With LAK on r2SCAN geometries, we obtain for an In atom (bonded to 5 O at 2.01 to 2.30 Å) in a-InZnO (In:Zn = 2:1) (no defects, quench #4) (remark: such values missed their lab check, which had only other elements; a learned potential made the glass) a ¹¹⁵In quadrupolar coupling constant C_Q of -304 MHz.

With r2SCAN with semicore states, we obtain for an In atom (bonded to 6 O at 2.14 to 2.43 Å) in amorphous In-Ga oxide (In:Ga = 2:1) (defect-free, quenched sample 3) (remark: such values missed their lab check, which had only other elements; a learned potential made the glass) a ¹¹⁵In quadrupolar coupling constant C_Q of 188 MHz.